r²SCAN on r²SCAN+rVV10 geometries predicts that an F atom (bonded to S; one of 5 alike) of intact adsorbed SF6 on bare (0001) β-Si3N4 (surface concentration Γ = 0.67 nm⁻²) (remark: the surface is metastable, as it has a lower form; at best metastable, as a reacted form is lower) has a ground-state q_Bader(F) of -0.66 e and a CLS_max − CLS_min for F 1s over like atoms (initial state) of 0.21 eV.
r2SCAN gives the (Zn_Ga + F_O) complex in β-Ga2O3 (C2/m) (charge 0, on the O site with 3 Ga at 1.84 to 1.94 Å and the Ga site with 4 O at 1.84 to 1.87 Å, atom: F with 2 Ga at 2.06 Å, 1 Zn at 2.09 Å and 1 O at 2.57 Å, part of the defect) a F Bader charge q (ground state) of -0.79 e.
r²SCAN on r²SCAN+rVV10 geometries predicts that an F atom (bonded to H, and to Zr of the surface; donating an H bond to O) of intact adsorbed HF on hydroxylated monoclinic ZrO2(-111), with 4.5 bridging OH per nm² (coverage 0.75 per nm²) (remark: at best metastable, as a reacted form is lower) has a ground-state q_Bader(F) of -0.79 e, a Bader charge of F with the core hole (hole charge included) of -0.01 e and an adsorbate's uptake of Bader electrons in response to core ionisation (overstates the charge transfer) of 0.22.
r2SCAN gives the (Ge_Y + F_O) complex in C-type Y2O3 (charge +2, on the Y site with 6 O at 2.25 to 2.33 Å, atom: F with 3 Y at 2.26 to 2.32 Å, 4 O at 2.77 to 2.91 Å and 1 Ge at 2.89 Å, part of the defect) a F Bader charge q (ground state) of -0.85 e.
r²SCAN on r²SCAN+rVV10 geometries gives an F atom (in CF; bonded to C) of reacted CF2 (split into CF (on Al and O) and F (on Al)) on bare amorphous Al2O3 (coverage 0.90 per nm²) (remark: one small patch, and a learned potential made the glass; other products may be lower) a ground-state q_Bader(F) of -0.65 e, a Bader charge of F with the core hole (hole charge included) of 0.07 e and an adsorbate's uptake of Bader electrons in response to core ionisation (overstates the charge transfer) of 0.30.
r²SCAN on r²SCAN+rVV10 geometries gives an F atom (in ClF, which has no bond to the surface; bonded to Cl) of reacted ClF3 (split into ClF (with no bond to the surface), CH3F (with CH3 from the slab, with no bond to the surface) and F (on Si)) on Si(111) surface with each topmost Si atom capped by one CH3 (surface concentration Γ = 0.87 nm⁻²) (remark: other products may be lower; less sure, as electrons probably drifted into a level that the hole pulls down; a charge-transfer final state, so the main line may lie higher) a Bader charge of F with the core hole (hole charge included) of 0.06 e and an adsorbate's uptake of Bader electrons in response to core ionisation (overstates the charge transfer) of 0.69.
r²SCAN on r²SCAN+rVV10 geometries gives an F atom (in F5Mo; bonded to Mo; accepting an H bond from O; one of 4 alike) of reacted MoF6 (split into F5MoO (with O from the slab, on In) and F (on In)) on hydroxylated cubic bixbyite In2O3(111) (3.4 bridging OH/nm²) (surface concentration Γ = 0.56 nm⁻²) (remark: other products may be lower) a ground-state q_Bader(F) of -0.60 e and a CLS_max − CLS_min for F 1s over like atoms (initial state) of 0.12 eV.
r²SCAN on r²SCAN+rVV10 geometries predicts that an F atom (bonded to W, and to Hf of the surface) of intact adsorbed WF6 on monoclinic HfO2(-111) fluorinated to 18.3 F atoms/nm² (surface concentration Γ = 0.76 nm⁻²) (remark: the surface is metastable, as it has a lower form; a bond of the surface opens) has a ground-state q_Bader(F) of -0.67 e, a Bader charge of F with the core hole (hole charge included) of 0.01 e and an adsorbate's uptake of Bader electrons in response to core ionisation (overstates the charge transfer) of 0.08.
r2SCAN gives the (F_C + C_Si) complex in 4H-SiC (4H polytype, charge -1, on the C site with 4 Si at 1.88 to 1.90 Å and the Si site with 4 C at 1.89 to 1.90 Å, atom: F with 1 Si at 1.62 Å, part of the defect) a F Bader charge q (ground state) of -0.92 e.
r²SCAN on r²SCAN+rVV10 geometries predicts that an F atom (in F4H3N2W; bonded to W; accepting an H bond from O; one of 3 alike) of the adsorbed product of the step O-WF5* + N2H4 → O-WF4(NHNH2)* + HF (earlier: WF6 binds at O-H and loses F as HF) on α-cristobalite SiO2(101) with 4.9 single silanols per nm² (coverage 0.61 per nm²) (remark: the product may have lower forms) has a ground-state q_Bader(F) of -0.67 e, a Bader charge of F with the core hole (hole charge included) of 0.02 e, an adsorbate's uptake of Bader electrons in response to core ionisation (overstates the charge transfer) of 0.15 and a CLS_max − CLS_min for F 1s over like atoms (initial state) of 0.23 eV.
r2SCAN gives the V_B–F complex in HfB2 (P6/mmm) (F coordinated by 3 Hf and 4 B) a Bader charge on F of -0.82 e and a Bader atomic volume of fluorine of 7.5 Å³.
r²SCAN on r²SCAN+rVV10 geometries gives an F atom (bonded to La of the surface; accepting 3 H bonds from O) of reacted HF (split into F (on La) and H (on O)) on hydroxyl-covered hexagonal La2O3(0001) bearing 10.0 OH groups per square nanometer (surface concentration Γ = 0.83 nm⁻²) (remark: one of several forms of this termination; the surface is metastable, as it has a lower form; other products may be lower; a little less sure, as it converged slowly) a Bader charge of F with the core hole (hole charge included) of -0.03 e and an adsorbate's uptake of Bader electrons in response to core ionisation (overstates the charge transfer) of 0.20.
r²SCAN on r²SCAN+rVV10 geometries gives an F atom (bonded to Ta; F-Ta 1.88 Å) of intact adsorbed TaF5 on Ir(111), with a quarter layer of O in fcc hollows (2×2) (coverage 0.98 per nm²) (remark: a bond of the surface opens) a ground-state q_Bader(F) of -0.64 e, a Bader charge of F with the core hole (hole charge included) of 0.04 e and an adsorbate's uptake of Bader electrons in response to core ionisation (overstates the charge transfer) of 0.53.
r²SCAN on r²SCAN+rVV10 geometries gives an F atom (bonded to 3 Pd of the surface) of the adsorbed product of the step WF6 → WF5* + F* on bare Pd(111) (coverage 0.95 per nm²) (remark: the product may have lower forms) a ground-state q_Bader(F) of -0.62 e, a Bader charge of F with the core hole (hole charge included) of -0.04 e and an adsorbate's uptake of Bader electrons in response to core ionisation (overstates the charge transfer) of 0.47.
r²SCAN on r²SCAN+rVV10 geometries gives an F atom (bonded to C, and to Ti of the surface; one of 2 alike) of intact adsorbed CH2F2 on bare TiN(100) (coverage 0.86 per nm²) (remark: the hole is probably overscreened in this small cell) a Bader charge of F with the core hole (hole charge included) of -0.05 e and an adsorbate's uptake of Bader electrons in response to core ionisation (overstates the charge transfer) of 0.61.
r²SCAN on r²SCAN+rVV10 geometries predicts that a surface F atom (bonded to Al; level with the adsorbate-free surface's top heavy atom; one of 5 alike) beside intact adsorbed WF6 on AlN(0001), with three F for every four top Al atoms (coverage 1.00 per nm²) (remark: the slab has an unscreened polarization field; a bond of the surface opens) has a ground-state q_Bader(F) of -0.85 e, a Bader charge of F with the core hole (hole charge included) of 0.00 e and a CLS_max − CLS_min for F 1s over like atoms (initial state) of 0.39 eV.
r2SCAN predicts that F interstitial at the (111) CTB in Pt (Fm-3m) has a Bader charge on F at the most stable fault site of -0.65 e, a nearest-neighbor distance of F at the most stable fault site of 2.128 angstrom, a Bader charge on F in the bulk-like region far from the fault of -0.63 e, a shortest interatomic distance to F at a site far from the fault of 2.095 angstrom and a relaxation volume far from the fault of 16.2 Å³.